Q: What does r2SCAN+rVV10 give for Cs2AgScCl6 [Fm-3m]?
A: The magnetic moment is 0.00 μB/atom.